Within DFT-r2SCAN, CsHSeO4 (No. 14) is found to have a frequency of the most intense IR-active phonon of 2806 1/cm, an intensity of the strongest IR band of 2329 km/mol, a total integrated IR intensity of 5464 km/mol and a highest infrared-active longitudinal optical mode frequency of 2923 1/cm.
Within r²SCAN+rVV10, CdHg2S3 (No. 9) (remark: without LO-TO splitting) is found to have a highest phonon wavenumber at q = 0 (without LO–TO splitting) of 296 1/cm.
Within HSE06 + SOC, electrons in YB2C2 (P4/mbm) is found to have an absolute Seebeck coefficient S(T = 600 K) at doping level N = 1e+18 cm⁻³ of -9 μV/K, an absolute Seebeck coefficient S(T = 600 K) at doping level N = 1e+19 cm⁻³ of -9 μV/K, an absolute Seebeck coefficient S(T = 600 K) at doping level N = 1e+20 cm⁻³ of -8 μV/K and an absolute Seebeck coefficient S(T = 600 K) at doping level N = 1e+21 cm⁻³ of -7 μV/K.
GaNb4Se8 (F-43m) was studied in DFT-r2SCAN (remark: has imaginary modes; without LO-TO splitting), where its highest phonon wavenumber at q = 0 (without LO–TO splitting) equals 293 1/cm.
α-ZrF4 (at T = 300 K) was studied in DFT-r2SCAN, where its median mean free path of heat-carrying phonons equals 22 nm, its κ-weighted median phonon speed equals 3.8 km/s and its median lifetime of heat-carrying phonons equals 4.9 ps.
RuAsP (No. 31) was studied in DFT-r2SCAN, where its total (electronic + ionic) dielectric constant equals 30.1.
ErLiSe2 (No. 166) was studied in DFT-HSE06, where its ε∞ equals 5.93, its refractive index equals 2.43, its birefringence δ equals 0.201, its below-gap reflectance equals 0.174 and its electronic polarizability equals 13.4 Å³ per formula unit.
Zr3Mn2Se8 (No. 12) was studied in DFT-HSE06, where its ε∞ equals 9.06, its refractive index equals 3.01, its birefringence δ equals 0.274, its below-gap reflectance equals 0.251 and its electronic polarizability equals 55.0 Å³ per formula unit.
Within DFT-r2SCAN, Ti2GeSi (No. 11) (at T = 300 K) (remark: metallic, and in good metals electrons carry most of the heat; the lattice part leaves out scattering by electrons, so may be too high) is found to have an electron thermal conductivity ke at room temperature (WF law) of 27 W m-1 K-1, a phonon thermal conductivity (κph) of 17 W m-1 K-1, a κL (isotopically pure) of 19 W m-1 K-1, a lattice thermal conductivity κL for 100 nm grains of 11 W m-1 K-1, a phononic thermal diffusivity of 7.4 mm²/s, a CV of 2.37 MJ/(m³ K) and a heat-capacity-weighted mean anharmonic linewidth relative to frequency (%) of 0.49.
Sr4BaS5 (No. 71) was studied in r²SCAN+rVV10, where its Ba-projected mean phonon frequency equals 100 1/cm, its Sr-projected mean phonon frequency equals 119 1/cm and its S-projected mean phonon frequency equals 197 1/cm.
La2CoHfO6 (P21/c) (at 300 K) was studied in r²SCAN+U, where its median mean free path of heat-carrying phonons equals 48 nm, its κ-weighted median phonon speed equals 2.6 km/s and its median lifetime of heat-carrying phonons equals 13 ps.
Within DFT-r2SCAN, Sr2CN2F2 (No. 164) (at T = 600 K) is found to have a cubic-to-harmonic force ratio in percent at classical thermal displacements of 25, a % of heat-carrying phonon scattering from 4ph processes of 39 and an off-diagonal contribution to lattice thermal conductivity in percent of 17.